| Formula | Method | Remark | Molar enthalpy of reaction, Δ_rH_m, at 298 K [kJ/mol] |
|---|---|---|---|
| gas-phase reaction SiH2Br2 + NH3 → SiHBr2(NH2) + H2 | CCSD(T)//PBE0-D3(BJ) | - | -56.7 |
| gas-phase reaction Hf(OEt)4 + NH3 → Hf(NH2)(OEt)3 + EtOH | r2SCAN-D4//PBE0-D3(BJ) | not checked against measurements | 73.8 |